First-principles data

With r2SCAN, we obtain for wurtzite AlN with 12.5% Ca and 12.5% Hf on the cation sublattice (fully relaxed, single Al36Ca6Hf6N48 SQS, single domain) (remark: not checked against measurements) an elastic constant C11 of 300 GPa, an elastic constant C12 of 136 GPa, an elastic constant C13 of 115 GPa, an elastic constant C33 of 244 GPa and an elastic constant C44 of 94 GPa. Calculations on the etch step (*O)SiF3 + CF4(g) → *OCF3 + SiF4(g) (CF4 breaking the last Si-O back bond; once the site has reacted with 2 HF) on fluorine-covered α-cristobalite SiO2(101) at 4.9 F atoms/nm² (supercell cross-section 1.63 nm²) with r2SCAN+rVV10 (remark: this method missed its lab check on barriers) yield an activation barrier (from the adsorbed state) of 3.44 eV, a transition-state energy (relative to the separated reactants) of 3.20 eV, a reverse barrier (from the adsorbed products) of 3.51 eV and an overall barrier (largest rise from any state to a later one, desorption included) of 3.44 eV.